Computed values

Hf2ZnN [R-3m, rhombohedral], +2.4% biaxial strain in the (0001) plane by PBEsol (remark: without LO-TO splitting) -> highest zone-center phonon frequency 516 cm⁻¹
Cu2Te2S [C2/m, monoclinic], +3% biaxial strain in the (001) plane, other dimensions held by r2SCAN (remark: without LO-TO splitting) -> highest zone-center phonon frequency 239 cm⁻¹
V4SiSnC2 [P-6m2, hexagonal] by r2SCAN (remark: without LO-TO splitting) -> highest zone-center phonon frequency 650 cm⁻¹
In3Al2N4As [R3m, rhombohedral], -3% biaxial strain in the (10-10) plane by r2SCAN (remark: without LO-TO splitting) -> highest zone-center phonon frequency 771 cm⁻¹
CaIr2SiGe [I4mm], +2% biaxial strain in the (100) plane, other dimensions held by PET-OMat-S (machine-learned potential) (remark: without LO-TO splitting) -> highest zone-center phonon frequency 360 cm⁻¹
vanadium diphosphide (VP2) [C2/m, monoclinic] by PET-OMAD-S (machine-learned potential) (remark: without LO-TO splitting) -> highest zone-center phonon frequency 447 cm⁻¹
HfPtAl [P63/mmc, hexagonal] by r2SCAN (remark: without LO-TO splitting) -> highest zone-center phonon frequency 349 cm⁻¹
PtPdCu2 [Fm-3m, cubic] by EAM (force field) (remark: without LO-TO splitting) -> highest zone-center phonon frequency 216 cm⁻¹